Calculated properties

## magnesium hydroxide chloride in P63mc, #186, no spin
PBE results
D_calc: 2.24 g/cm³
crystal binding energy relative to isolated atoms: 3.89 eV atom⁻¹

## InCl in R3
r2SCAN+rVV10 results
D_calc: 4.42 g/cm³
energy relative to the most stable decomposition products: 24 meV per atom
crystal binding energy relative to isolated atoms: 2.97 eV atom⁻¹
lab value: InCl (P213): density = 4.19 g/cm³ (yellow form), cohesive energy = 2.95 eV per atom

## LiPd6B in R-3
r²SCAN results
D_calc: 9.75 g/cm³
energy relative to the most stable decomposition products: -17 meV per atom
crystal binding energy relative to isolated atoms: 4.34 eV atom⁻¹
D(EF): 0.32 per eV per atom

## KCrGeTe3 in P-31m, #162
PBE results
D_calc: 4.60 g/cm³
energy relative to the most stable decomposition products: 62 meV per atom
crystal binding energy relative to isolated atoms: 3.02 eV atom⁻¹
D(EF): 0.31 per eV per atom

## Lu3O3N in Cmcm, #63
r2SCAN+rVV10 results
D_calc: 10.82 g/cm³
energy relative to the most stable decomposition products: 105 meV per atom
crystal binding energy relative to isolated atoms: 7.18 eV atom⁻¹

## Na2UTiO6 in R3
r²SCAN results
D_calc: 5.31 g/cm³
energy relative to the most stable decomposition products: 27 meV per atom
crystal binding energy relative to isolated atoms: 5.89 eV atom⁻¹

## BaRu2Ge2 in Fddd, #70
r²SCAN results
D_calc: 7.46 g/cm³
energy relative to the most stable decomposition products: -142 meV per atom
crystal binding energy relative to isolated atoms: 5.02 eV atom⁻¹
D(EF): 0.27 per eV per atom

## Co2PdPt2 in I4mm, #107
r²SCAN results
D_calc: 14.93 g/cm³
energy relative to the most stable decomposition products: 11 meV per atom
crystal binding energy relative to isolated atoms: 5.09 eV atom⁻¹
D(EF): 0.67 per eV per atom